First-principles data

Crystal & Space group & Case & Method & Remark & Result \\
\hline
Ruddlesden–Popper Zr$_{2}$Ba$_{3}$O$_{7}$ & - & H interstitial (H$_{\mathrm{i}}$), at the defect's most favorable μ limit & r2SCAN with HSE06 band edges & - & E$_{form}$ at the VBM (q = +1) -1.73 eV; E$_{form}$ at the VBM (q = -1) 4.85 eV \\
Bi$_{4}$O$_{7}$ & #2 & N-on-O substitution (N$_{\mathrm{O}}$), 2i site, fractional coordinates 0.11, 0.91, 0.77, in equilibrium with the competing phases the host would decompose into & r2SCAN with HSE06 band edges & - & E$_{form}$ at the VBM (q = +3) 1.77 eV; E$_{form}$ at the VBM (q = +2) 2.33 eV; E$_{form}$ at the VBM (q = -1) 5.79 eV \\
Tb2SiCl2 & P-3m1 & N on Si's site, in the growth that favours it most & r2SCAN+rVV10 with HSE06 band edges & - & E$_{form}$ at the VBM (q = +1) 0.94 eV; E$_{form}$ at the VBM (q = 0) 1.12 eV \\
HP2-silicon(IV) sulfide & - & F-on-S substitution (F$_{\mathrm{S}}$), Wyckoff 4e, fractional coordinates (0.41, 0.14, 0.58), defect formation energy minimized over allowed chemical potentials & r2SCAN with HSE06 band edges & - & E$_{form}$ at the VBM (q = +1) -0.25 eV; E$_{form}$ at the VBM (q = 0) 1.63 eV; E$_{form}$ at the VBM (q = -1) 4.39 eV \\
LiC$_{2}$O$_{2}$ & #12 & O vacancy defect (Vac$_{\mathrm{O}}$), 4h position, fractional coordinates 0, 0.26, 0.5, optimal growth conditions for forming this defect & r2SCAN with HSE06 band edges & - & E$_{form}$ at the VBM (q = 0) 2.43 eV \\
Bi2Si2O7 & C2/m & P on Si's site, in the growth that favours it most & r2SCAN with HSE06 band edges & further charges may be stable & E$_{form}$ at the VBM (q = +1) -1.98 eV; E$_{form}$ at the VBM (q = 0) 0.76 eV; E$_{form}$ at the VBM (q = -1) 5.18 eV \\
SnCdCuAgSe$_{4}$ & #82 & Sb-on-Sn substitution (Sb$_{\mathrm{Sn}}$), at the defect's most favorable μ limit & r2SCAN+rVV10 with HSE06 band edges & - & E$_{form}$ at the VBM (q = +1) 0.31 eV; E$_{form}$ at the VBM (q = 0) 0.76 eV; E$_{form}$ at the VBM (q = -1) 1.55 eV \\
L21 SnTiRu$_{2}$ & - & Sb-on-Sn substitution (Sb$_{\mathrm{Sn}}$), at the defect's most favorable μ limit & r2SCAN with HSE06 band edges & further charges may be stable & E$_{form}$ at the VBM (q = +1) -0.05 eV; E$_{form}$ at the VBM (q = 0) 0.61 eV \\
BaSi2-type barium digermanide & - & Al-on-Ge substitution (Al$_{\mathrm{Ge}}$), 4c site (0.42, 0.25, 0.59), most favorable growth conditions for this defect & r2SCAN with HSE06 band edges & - & E$_{form}$ at the VBM (q = 0) 1.16 eV; E$_{form}$ at the VBM (q = -1) 1.38 eV \\
HgCd2Se3 & Cc & Hg on Cd's site, site 4a at 0.5 0.08 0.5, in the growth that favours it most & r2SCAN+rVV10 with HSE06 band edges & - & E$_{form}$ at the VBM (q = +2) 0.72 eV; E$_{form}$ at the VBM (q = 0) 0.05 eV \\
Sn$_{2}$Ba$_{3}$ & #96 & N-on-Sn substitution (N$_{\mathrm{Sn}}$), at the defect's most favorable μ limit & r2SCAN with HSE06 band edges & - & E$_{form}$ at the VBM (q = +1) 1.84 eV; E$_{form}$ at the VBM (q = -1) 2.82 eV \\
Zr$_{3}$Sr$_{2}$O$_{8}$ & #12 & O vacancy defect (Vac$_{\mathrm{O}}$), Wyckoff position 4i (0.4, 0, 0.55), at the chemical potential limit that most favours the defect & r2SCAN with HSE06 band edges & further charges may be stable & E$_{form}$ at the VBM (q = +2) -6.35 eV; E$_{form}$ at the VBM (q = +1) -2.92 eV; E$_{form}$ at the VBM (q = 0) 1.48 eV \\